Calculated properties

1T-SiTe2 (space group P-3m1) by r2SCAN+rVV10 => E_form 0.04 eV/atom
YPd₀.₄₇₆Ni₀.₅₂₄Al (space group P6̄2m, hexagonal), randomly substituted solid solution by DFT-r2SCAN => E_form -0.74 eV/atom
Zr₃Al₂O (space group P4₁32, cubic) by DFT-r2SCAN => E_form -1.32 eV/atom
Al₀.₆₃₃Mn₀.₃₆₇As (space group F4̄3m, cubic), randomly substituted solid solution by DFT-r2SCAN => E_form -0.42 eV/atom
Sc₀.₂In₁.₈Ge₂O₇ (space group C2/m, monoclinic), randomly substituted solid solution by DFT-r2SCAN => E_form -1.93 eV/atom
SnO₁.₅S₀.₅ (space group P4₂/mnm, tetragonal), randomly substituted solid solution by DFT-r2SCAN (remark: The cell didn't keep the structure that is given, since its atoms moved up to 1.2 Å from their sites, so its values are those of a distorted form) => E_form -1.30 eV/atom
YSeBr (space group Pmmn, orthorhombic) by r2SCAN+rVV10 => E_form -2.17 eV/atom
Bi₁.₉₁₇Cr₀.₀₈₃S₃ (space group P1, triclinic), randomly substituted solid solution by r2SCAN+rVV10 (remark: The cell didn't keep the structure that is given, since its atoms moved up to 1.2 Å from their sites, so its values are those of a distorted form) => E_form -0.46 eV/atom
RuSi₀.₇₃₃Zr₀.₂₆₇ (space group Pm3̄m, cubic), randomly substituted solid solution by DFT-r2SCAN => E_form -0.67 eV/atom
BaCr₀.₂₅Co₀.₇₅P₂O₇ (space group P1̄, triclinic), randomly substituted solid solution by r2SCAN+U => E_form -2.67 eV/atom
Ta2Mo2C3 (space group C2/m) by DFT-r2SCAN => E_form -0.41 eV/atom
Ca₀.₅La₀.₅VO₃ (space group Pnma, orthorhombic), randomly substituted solid solution by r2SCAN+U => E_form -3.12 eV/atom
V₂Se₉ (space group C2/c, monoclinic) by r2SCAN+rVV10 => E_form -0.47 eV/atom
Ca₃Ge₀.₇₆₂Sn₀.₂₃₈O (space group Pm3̄m, cubic), randomly substituted solid solution by DFT-r2SCAN => E_form -1.75 eV/atom
Ge₀.₆₂₅Sn₀.₃₇₅S (space group Pnma, orthorhombic), randomly substituted solid solution by r2SCAN+rVV10 => E_form -0.36 eV/atom
Sc₀.₂In₁.₈Si₂O₇ (space group C2/m, monoclinic), randomly substituted solid solution by DFT-r2SCAN => E_form -2.60 eV/atom
Ta₀.₇₆₂Nb₀.₂₃₈Te₂ (space group C2/m, monoclinic), randomly substituted solid solution by r2SCAN+rVV10 => E_form -0.46 eV/atom
Nb₀.₇₅V₂.₂₅B₂ (space group P4/mbm, tetragonal), randomly substituted solid solution by DFT-r2SCAN => E_form -0.71 eV/atom
InN₀.₉₇₇Sb₀.₀₂₃ (space group P6₃mc, hexagonal), randomly substituted solid solution by DFT-r2SCAN => E_form -0.07 eV/atom
W0.25Nb0.75 (space group Im-3m), random alloy by DFT-r2SCAN => E_form -0.01 eV/atom
Nb₀.₂₅Y₀.₇₅B₂ (space group P6/mmm, hexagonal), randomly substituted solid solution by DFT-r2SCAN => E_form -0.68 eV/atom
Ba₂Sn₀.₂₂₂Zr₀.₇₇₈O₄ (space group I4/mmm, tetragonal), randomly substituted solid solution by DFT-r2SCAN => E_form -3.21 eV/atom
Ba₀.₂₃₃Sr₀.₇₆₇S₃ (space group P4̄2₁m, tetragonal), randomly substituted solid solution by r2SCAN+rVV10 => E_form -1.25 eV/atom
Cu3AsS3.583Se0.417 (space group I-42m), random alloy by DFT-r2SCAN => E_form -0.27 eV/atom